Formula & System & Method & Remark & b(¹⁹⁵Pt) (A_∥ = a_iso + 2b) [MHz] \\
\hline
tetragonal SrTiO3 & platinum atom occupying a titanium lattice site, charge +1, spin 1/2, about C1 symmetry, nucleus: Pt with 6 O at 1.93 to 1.99 Å, part of the defect and with the most spin & PBEsol on HSE06 geometries & transition-metal guests' couplings missed their lab check; some of the distortion may be the host's own; the orbital term is left out, and may be large & -177 \\